Simulation summary

Crystal & System & Method & Remark & Result \\
\hline
Si$_4$O$_5$N$_2$ in the amorphous state & reaction Si-O + H2O → Si-OH + H-O of one molecule with one Si-O bond, at one 1.64 Å bond picked for a low transition state, with the attacked Si bonded to 3 O and 1 N, and the leaving O to 2 Si at an angle of 94° to the bond & PBE0-D3(BJ) on r²SCAN+rVV10 geometries & a learned potential made the glass & computed Γ-point band gap of the cell before the molecule is introduced 5.80 eV; computed supercell band gap at Γ with the unreacted molecule nearby 5.83 eV; computed gamma-point energy gap of the simulation cell at the TS geometry 5.89 eV; computed Γ–Γ gap of the periodic cell in the product configuration 5.74 eV \\
InGaZnO$_4$ in the amorphous state & reaction Ga-O + HF → Ga-F + H-O of one molecule with one Ga-O bond, at one 1.92 Å bond picked as typical, with the attacked Ga bonded to 5 O, and the leaving O to 1 Ga, 2 Zn and 1 In at angles of 102°, 105° and 109° to the bond & PBE0-D3(BJ) on r²SCAN+rVV10 geometries & a learned potential made the glass & computed Γ-point band gap of the cell before the molecule is introduced 3.24 eV \\
Si$_{28}$B$_{24}$N$_{54}$C$_8$H$_{10}$ model of amorphous SiBCN with 8 at.% hydrogen & reaction B-N + HF → B-F + H-N of one molecule with one B-N bond, at one 1.44 Å bond picked for a low transition state, with the attacked B bonded to 3 N, and the leaving N to 1 H, 1 B and 1 Si at angles of 116° and 118° to the bond & PBE0-D3(BJ) on r²SCAN+rVV10 geometries & the glass is a bond-switching model; this glass's gap and easiest reactions may be those of defects; the highest of 2 saddles; the attacked bond doesn't fully break & computed gamma-point energy gap of the simulation cell at the TS geometry 3.79 eV \\
HfSiO$_4$ in the amorphous state & reaction Hf-O + NH3 → Hf-NH2 + H-O of one molecule with one Hf-O bond, at one 2.07 Å bond picked as typical, with the attacked Hf bonded to 6 O, and the leaving O to 1 Si and 2 Hf at angles of 100° and 141° to the bond & PBE0-D3(BJ) on r²SCAN+rVV10 geometries & a learned potential made the glass & computed Γ-point band gap of the cell before the molecule is introduced 6.57 eV; computed supercell band gap at Γ with the unreacted molecule nearby 6.56 eV \\
amorphous hydrogenated silicon nitride (SiN:H) with 20 atomic percent hydrogen (simulation cell Si$_{44}$N$_{62}$H$_{26}$) & reaction Si-N + H2O → Si-OH + H-N of one molecule with one Si-N bond, at one 1.76 Å bond picked as typical, with the attacked Si bonded to 4 N, and the leaving N to 3 Si at angles of 120° and 122° to the bond & PBE0-D3(BJ) on r²SCAN+rVV10 geometries & the glass is a bond-switching model & computed Γ-point band gap of the cell before the molecule is introduced 6.19 eV; computed supercell band gap at Γ with the unreacted molecule nearby 6.17 eV \\
fluorosilicate glass (SiOF) with 7% F (modelled as Si36F8O68) & reaction Si-O + H2O → Si-OH + H-O of one molecule with one Si-O bond, at one 1.63 Å bond picked for a low transition state and for a low product, with the attacked Si bonded to 4 O, and the leaving O to 2 Si at an angle of 123° to the bond & PBE0-D3(BJ) on r²SCAN+rVV10 geometries & the glass is a bond-switching model & computed Γ-point band gap of the cell before the molecule is introduced 8.41 eV; computed supercell band gap at Γ with the unreacted molecule nearby 7.77 eV; computed gamma-point energy gap of the simulation cell at the TS geometry 8.32 eV; computed Γ–Γ gap of the periodic cell in the product configuration 8.26 eV \\
amorphous SiCN:H dielectric whose H atomic fraction is 39% (represented by Si$_{36}$N$_{22}$C$_{28}$H$_{54}$) & reaction Si-N + H2 → Si-H + H-N of one molecule with one Si-N bond, at one 1.79 Å bond picked for a low transition state, with the attacked Si bonded to 1 N and 3 C, and the leaving N to 3 Si at angles of 106° and 115° to the bond & PBE0-D3(BJ) on r²SCAN+rVV10 geometries & the glass is a bond-switching model & computed Γ-point band gap of the cell before the molecule is introduced 5.49 eV; computed supercell band gap at Γ with the unreacted molecule nearby 5.57 eV; computed Γ–Γ gap of the periodic cell in the product configuration 5.42 eV \\
amorphous Si$_{40}$O$_{70}$ (SiOₓ, x = 1.75) & reaction Si-O + H2O → Si-OH + H-O of one molecule with one Si-O bond, at one 1.62 Å bond picked as typical, with the attacked Si bonded to 4 O, and the leaving O to 2 Si at an angle of 125° to the bond & r²SCAN+rVV10 & the glass is a bond-switching model & computed Γ-point band gap of the cell before the molecule is introduced 5.02 eV; computed supercell band gap at Γ with the unreacted molecule nearby 5.01 eV; computed Γ–Γ gap of the periodic cell in the product configuration 4.93 eV \\
TiO$_2$ in the amorphous state & reaction Ti-O + H2O → Ti-OH + H-O of one molecule with one Ti-O bond, at one 1.77 Å bond picked as typical, with the attacked Ti bonded to 6 O, and the leaving O to 2 Ti at an angle of 155° to the bond & PBE0-D3(BJ) on r²SCAN+rVV10 geometries & a learned potential made the glass & computed Γ-point band gap of the cell before the molecule is introduced 4.97 eV; computed supercell band gap at Γ with the unreacted molecule nearby 5.00 eV \\
amorphous SiO2 & reaction Si-O + HCl → Si-Cl + H-O of one molecule with one Si-O bond, at one 1.61 Å bond picked as typical, with the attacked Si bonded to 4 O, and the leaving O to 2 Si at an angle of 158° to the bond & PBE0-D3(BJ) on r²SCAN+rVV10 geometries & a learned potential made the glass & computed Γ-point band gap of the cell before the molecule is introduced 8.24 eV; computed supercell band gap at Γ with the unreacted molecule nearby 7.90 eV; computed gamma-point energy gap of the simulation cell at the TS geometry 7.33 eV; computed Γ–Γ gap of the periodic cell in the product configuration 7.99 eV \\
amorphous Si2N2O & reaction Si-O + H2 → Si-H + H-O of one molecule with one Si-O bond, at one 1.64 Å bond picked for a low transition state, with the attacked Si bonded to 1 O and 3 N, and the leaving O to 2 Si at an angle of 115° to the bond & r²SCAN+rVV10 & a learned potential made the glass & computed Γ-point band gap of the cell before the molecule is introduced 3.60 eV; computed supercell band gap at Γ with the unreacted molecule nearby 3.63 eV \\
low-k organosilicate glass (SiCOH) with a 1:3 CH3:Si ratio (Si$_{30}$C$_{10}$O$_{55}$H$_{30}$ supercell) & reaction Si-O + NH3 → Si-NH2 + H-O of one molecule with one Si-O bond, at one 1.63 Å bond picked for a low transition state, with the attacked Si bonded to 4 O, and the leaving O to 2 Si at an angle of 126° to the bond & PBE0-D3(BJ) on r²SCAN+rVV10 geometries & the glass is a bond-switching model & computed Γ-point band gap of the cell before the molecule is introduced 8.08 eV; computed supercell band gap at Γ with the unreacted molecule nearby 6.79 eV; computed gamma-point energy gap of the simulation cell at the TS geometry 7.40 eV; computed Γ–Γ gap of the periodic cell in the product configuration 7.80 eV \\